Calculated properties

With r²SCAN, we obtain for ScMg3Si4 (scandium magnesium silicide) in Pmm2, orthorhombic a width of the energy window where the principal components of Re ε differ in sign of 0.00 eV, a chroma C* of 4, a CIE 1976 lightness (L*) of 73, an a* (CIE 1976 L*a*b*) of 3, a colour coordinate b* of 2 and a lowest principal plasma energy of 2.62 eV.
Calculations on Cu9Zn2Si2 in I-43m with r²SCAN yield a width of the energy window where the principal components of Re ε differ in sign of 0.00 eV, a chroma C* of 5, a CIE 1976 lightness (L*) of 82, an a* (CIE 1976 L*a*b*) of 5, a colour coordinate b* of 1 and a lowest principal plasma energy of 4.34 eV.
With r²SCAN, we obtain for LiScGe in P-62m a width of the energy window where the principal components of Re ε differ in sign of 0.00 eV, a chroma C* of 3, a CIE 1976 lightness (L*) of 78, an a* (CIE 1976 L*a*b*) of 1, a colour coordinate b* of -3 and a solar absorptance of a flat surface of 49 %.
Calculations on ScTa3C4 (scandium tantalum carbide) in Pm-3m, cubic with r²SCAN yield a width of the energy window where the principal components of Re ε differ in sign of 0.00 eV, a chroma C* of 3, a CIE 1976 lightness (L*) of 63, an a* (CIE 1976 L*a*b*) of 1, a colour coordinate b* of -3 and a lowest principal plasma energy of 6.53 eV.